compound	space group	system	theory	remark	result	experiment
2H-MoTe₂	-	under +2% of biaxial strain in the (0001) plane	PBE0@PBE	-	calculated largest spacing between adjacent energy levels near the Fermi level 1.655 eV; calculated energy gap between occupied and unoccupied states 1.655 eV	unstrained MoTe2 (2H, P63/mmc): band gap = 1.0 eV (indirect, bulk)
thiospinel FeIn₂S₄	-	-	MS2	-	net magnetization 0.57 Bohr magnetons per atom	-
AlB₃N₄	Pm	neutral boron monovacancy (V_B) (site 3 of 3), 32-atom cell, from the pure elements	vdW-DF-C09	doubtful: it includes the strain energy of another functional's geometry	defect formation energy 8.18 eV	-
InAl2Sb3	P3m1	-	GGA-PBEsol	-	lattice parameter along the a axis 4.446 angstrom; lattice constant c 10.87 angstrom	-
zinc-blende CdSe	F-43m	(110) surface, 6.4 Å film	PBE+D3(BJ)	-	E_vac − E_VBM 5.56 eV	CdSe (wurtzite, P63mc): ionisation energy = 6.62 eV ((110) face, photothreshold)
Si₂CGe	Pmm2	-	r²SCAN	-	lattice parameter along the a axis 3.460 angstrom; b lattice parameter 3.543 angstrom; lattice constant c 5.065 angstrom	-
GeSi₃	R3m	neutral antisite silicon on the germanium sublattice (Si_Ge), 28-atom cell, Si-rich	SevenNet-0 (machine-learned potential)	-	defect formation energy -0.01 eV	-
W₂SSe₃	P3m1	-	HSEsol	-	calculated largest spacing between adjacent energy levels near the Fermi level 1.295 eV; calculated energy gap between occupied and unoccupied states 1.295 eV	-
Li₂PdO₂	Immm	(010) facet, 7.6 Å film	GGA-PBE	-	E_vac − E_VBM 4.08 eV	-
HfSi3O8	Immm	-	r²SCAN	-	hole eff. mass (directional harmonic avg.) 1.554 m_e	-
RhCuAl₂	P4/mmm	-	GGA-PBE	-	ΔH_f -0.63 eV per atom	-
InAl₄N₅	R3̄m	neutral aluminum monovacancy (V_Al) (site 2 of 2), 40-atom cell, from the pure elements	PET-OMat-S (machine-learned potential)	-	defect formation energy 7.29 eV	-
InSb	Pmmn	(010) facet, 14.6 Å film	DFT-LDA	-	⟨d_NN⟩ 2.971 angstrom; slab thickness between the outermost nuclei 12.05 angstrom; shortest interatomic distance d_min 2.939 angstrom	-
Pt₂S₂TeSe	-	nanosheet	HSE06@PBE	doubtful	electron affinity (EA) 4.88 eV	-
Ru₂Si	Pnma	(100) facet, 7.9 Å film	r²SCAN	-	γ_surf 2.61 J m⁻²	-
Sr2HfZrO6	I4/m	-	GGA-PBEsol	-	lattice parameter along the a axis 5.725 angstrom; lattice constant c 8.297 angstrom; crystal density 6.605 g/cm³; ⟨d_NN⟩ 2.176 angstrom; shortest interatomic distance d_min 2.069 angstrom	-
SrCu₂O₃	Cmmm	(100) facet, 9.8 Å film	WC	doubtful: it includes the strain energy of another functional's geometry	γ_surf 1.08 J m⁻²	-
Zr₂CN	C2/m	(010) facet, 8.2 Å film	GGA-PBE	-	⟨d_NN⟩ 2.216 angstrom; slab thickness between the outermost nuclei 6.520 angstrom; shortest interatomic distance d_min 2.148 angstrom	-
InGa₃O₆	R3	-	HSE06@PBE	-	calculated band gap E_g 4.05 eV	(In0.25Ga0.75)2O3 (alloy): band gap = 4.55 eV (film)
Sr₂N	R3̄m	(112̄0) facet, 9.5 Å film	DFT-LDA	-	calculated band gap E_g 0.00 eV	-
In2GaAl2Sb5	Imm2	(100) surface, 9.1 Å film	DFT-LDA	-	electron affinity (EA) 4.06 eV	-
CoRh₂O₄	I4₁/amd	substitutional gallium impurity at the cobalt site (Ga_Co), 1 in 4	GGA-PBEsol	doubtful: the moment doesn't fit the electron count, so bands are partly filled on this k-mesh	calculated energy gap between occupied and unoccupied states 0.000 eV	-
HfTiO₄	P2₁	neutral titanium monovacancy (V_Ti), 24-atom cell, from the pure elements	MACE-MPA-0 (machine-learned potential)	-	defect formation energy 13.61 eV	-
W₄Se₅Te₃	Pm	neutral selenium monovacancy (V_Se) (site 4 of 5), 24-atom cell	GGA-PBE	-	calculated largest spacing between adjacent energy levels near the Fermi level 0.463 eV; calculated energy gap between occupied and unoccupied states 0.463 eV	-
InGaAlN₃	P2₁	(001) facet, 14.6 Å film	PET-OMat-S (machine-learned potential)	-	γ_surf 1.82 J m⁻²	-
TaP	P6̄m2	(112̄0) facet, 11.5 Å film	PET-OMAD-S (machine-learned potential)	-	γ_surf 2.59 J m⁻²	-
2H-WTe2	P63/mmc	sheet, 3 layers	rev-vdW-DF2	-	electron affinity (EA) 3.92 eV	-
ZrAlC₂	P4/mmm	(110) facet, 4.6 Å film	GGA-PBEsol	-	⟨d_NN⟩ 2.153 angstrom; slab thickness between the outermost nuclei 2.409 angstrom; shortest interatomic distance d_min 2.093 angstrom	-
Si₃GeCSn	Cm	-	rSCAN	doubtful: it includes the strain energy of another functional's geometry	formation energy referenced to the Cm phases of Si₃Ge₂Sn and Si₃C₂Sn 57.20 meV atom⁻¹	-
In₃PAsSb	C2	-	GGA-PBEsol	-	lattice parameter along the a axis 6.162 angstrom; b lattice parameter 18.50 angstrom; lattice constant c 4.357 angstrom; crystal density 5.409 g/cm³; ⟨d_NN⟩ 2.640 angstrom; mean bond length at the Sb site for 4-fold coordination 2.777 angstrom	-
pseudocubic CdIn₂Se₄	-	substitutional sodium impurity at the cadmium site (Na_Cd), under +1% of biaxial strain in the (001) plane, 1 in 4	GGA-PBEsol	doubtful	net spin magnetisation per cell 0.065 μ_B; maximum spin magnetic moment on a single atom 0.006 μ_B	-
dhcp Co	-	-	GGA-PBE	-	net magnetization 1.61 Bohr magnetons per atom	Co (phase not stated): saturation moment per atom = 1.72 μB (at absolute zero)